* cesium rhodium antimonide (CsRhSb) (P4/nmm): PBE magnetization M 0.00 μB per atom